Computed values

[GGA-PBEsol] NaAlPb2O6 (R3), on the lattice of NaFePb2O6 (remark: without LO-TO splitting): highest optical phonon frequency at Γ = 588 1/cm
[r²SCAN] hexagonal Cd2CuP2Pd (P-6m2) (remark: without LO-TO splitting): highest optical phonon frequency at Γ = 350 1/cm